Calculated properties

compound  system  theory  remark  isotropic ⁹¹Zr hyperfine coupling a [MHz]
baddeleyite (ZrO2)  interstitial C, charge +1, spin 1/2, about C1 symmetry, nucleus: Zr with 7 O at 2.04 to 2.26 Å, 3.02 Å from the atom with the most spin  r²SCAN on HSE06 geometries  this charge is never the stable one; the isotropic part is numerically unsure by about 3 MHz; the isotropic part lacks core polarization; in a test radical the isotropic part was over 25% off the all-electron value  -18.2